First-principles data

crystal; space group; case; theory; remark; result
tungsten titanium oxide (WTi₃O₈); P2/m; neutral antisite W on the Ti sublattice (W_Ti) (site 1 of 2), pure-element reservoirs, 24-atom supercell; PET-MAD-S 1.6 (machine-learned potential); doubtful: the cells may differ in a second way, such as a distortion that only some of them made, so their differences needn't come from the stated change; formation energy 3.55 eV
hafnium tin oxide (HfSnO₄); -; (001) thin film, about 10 Å thick, orientation given in the ordered crystal's axes, with sulfur in place of the outermost oxygen; rev-vdW-DF2; -; calculated smallest direct gap 1.104 eV
intermetallic Pt₂Cu₃Al₄; P2/m; -; DFT (r2SCAN); -; "lattice constant a 5.082 Å; lattice constant b 4.054 Å; lattice constant c 6.813 Å"
intermetallic Pt₃CuAl₆ (11-20); P3m1; 8.4 Å thick; hybrid DFT (HSE06); doubtful: it includes the strain energy of another functional's geometry; surface energy 1.49 J/m²
intermetallic Pt₄Zn₃Ga (100); I4/mmm; 8.0 Å thick; HISS; -; density of states within about 0.2 eV of the Fermi level 0.243 states/eV per atom
intermetallic BaSc₄Al₅; P4/mmm; Ga dopant on an Al site (Ga_Al) (site 3 of 3), 1 out of 20; HSEsol; -; density of states within about 0.4 eV of the Fermi level 0.446 states/eV per atom
intermetallic AgCu₄ (101); P4/mmm; 10.6 Å thick; r2SCAN+SOC; doubtful: it includes the strain energy of another functional's geometry; surface energy 1.56 J/m²
zirconium ruthenium silicide (ZrRu₂Si₂); I4/mmm; -; AM05; -; density of states within about 0.4 eV of the Fermi level 0.451 states/eV per atom
AgAsO₃ (11-20); R-3; 9.8 Å thick; DFT (r2SCAN); doubtful: it includes the strain energy of another functional's geometry; surface energy 0.57 J/m²
InGa₂As₂Sb; I-4m2; Be dopant on a Ga site (Be_Ga), 1 out of 10; hybrid DFT (HSE06); doubtful: it includes the strain energy of another functional's geometry; substitution energy 0.97 eV
intermetallic RhPt₄Cu₇; P-3m1; Al dopant on a Pt site (Al_Pt) (site 2 of 2), with 6.25% aluminum; DFT (r2SCAN); -; density of states within about 0.4 eV of the Fermi level 0.519 states/eV per atom
indium gallium aluminum nitride (InGa₂Al₅N₈); Pmm2; neutral vacancy on the Al sublattice (V_Al) (site 3 of 4), 32 atoms/cell; DFT (LDA); doubtful; "net spin moment of the cell 0.000 μB; largest spin moment on one atom 0.000 μB"
Ti3Cu2Al4; C2/m; (001) surface, 13.5 Å film; DFT (LDA); -; density of states within about 0.2 eV of the Fermi level 0.597 states/eV per atom
Sb₆S₄Se₂Te₃; Cm; atomically thin sheet, 1 ML; rVV10; -; hole mass (harmonic mean over directions) 0.356 m_e
bismuth niobium oxide (BiNbO₄); C2/c; -; r2SCAN+D3(BJ)-ATM; -; hole mass (harmonic mean over directions) 0.735 m_e
HgZn₃Se₂Te₂; P3m1; Mg dopant on a Zn site (Mg_Zn) (next to 4 Se), 1 out of 12; DFT (PBEsol); -; substitution energy -1.21 eV
barium gallium germanide (Ba₄GaGe₇); P-6m2; -; DFT (r2SCAN); doubtful: the k-mesh, or the interpolation on it, may be too coarse; "lattice constant a 8.847 Å; lattice constant c 4.967 Å; mean distance from Ga to its 3 nearest neighbours 2.526 Å; mean distance from Ge to its 3 nearest neighbours 2.558 Å"
Hf2Co2In; P4/mbm; -; DFT (r2SCAN); -; volume 16.4 Å³ per atom
RbKPtTe2; Imm2; Cs substituting for Rb, 1 in 8; hybrid DFT (HSE06); -; substitution energy 0.03 eV
strontium scandium titanium oxide (Sr₄ScTi₃O₁₂); Im-3m; neutral antisite Sc on the Ti sublattice (Sc_Ti), pure-element reservoirs, 40-atom supercell; optPBE-vdW; doubtful: it includes the strain energy of another functional's geometry; formation energy 2.19 eV
OsRuRh8; P2/m; -; r2SCAN+rVV10+SOC; -; density of states within about 0.4 eV of the Fermi level 1.137 states/eV per atom
lithium yttrium bismuth telluride (Li₂YBiTe₄); P2/m; neutral Te interstitial (Teᵢ), pure-element reservoirs, 32-atom supercell; hybrid DFT (HSE06); doubtful: it includes the strain energy of another functional's geometry; formation energy 1.55 eV
barium calcium yttrium oxide (BaCaY₄O₈); F-43m; -; DFT (r2SCAN); -; bulk modulus 115 GPa
intermetallic Zr₃TaMn₈; Cm; Re dopant on a Mn site (Re_Mn) (site 3 of 4), 1 out of 24; DFT (PBEsol); -; "density of states within about 0.4 eV of the Fermi level 1.243 states/eV per atom; spin polarisation near the Fermi level 18.77 %; net spin moment of the cell 16.68 μB; largest spin moment on one atom 1.009 μB"